Computed values

[r²SCAN+rVV10] orthorhombic Na2Pa2Te5 (space group Cmce): Bader partial charge averaged over Na sites = 0.86 e, Bader partial charge averaged over Pa sites = 1.79 e, Bader partial charge averaged over Te sites = -1.06 e
[r²SCAN] α-AgGaO2: O 2p orbital occupancy per atom = 5.0, occupied O 2p band center relative to the valence band maximum = -3.62 eV
[r²SCAN] orthorhombic Ba4GeSb (space group Pnma): DOS at EF with SOC = 0.13 per eV per atom
[r²SCAN] orthorhombic BaPtSi2 (space group Cmcm): DOS at EF with SOC = 0.50 per eV per atom
[r²SCAN] YPO4 (space group Cmcm): mean Bader atomic volume of yttrium = 12.3 Å^3, mean Bader atomic volume of phosphorus = 2.7 Å^3, mean Bader atomic volume of oxygen = 14.4 Å^3
[r²SCAN+rVV10] rhombohedral Na4BaP2 (space group R-3m): shortest Na–P distance = 2.81 Å, shortest Ba–P distance = 3.48 Å
[r²SCAN] tetragonal Na2C2 (space group I4_1/acd): modulus of elasticity in shear = 16.5 GPa, Young modulus = 42.3 GPa, Poisson's coefficient ν = 0.28, density ρ = 1.64 g/cm3, bulk modulus −V(∂P/∂V) = 31.8 GPa, universal anisotropy = 0.43 [expt.: density = 1.575 g/cm³ (288 K)]
[r²SCAN] orthorhombic GdCrS3 (space group Pnma): heat of formation = -1.69 eV atom⁻¹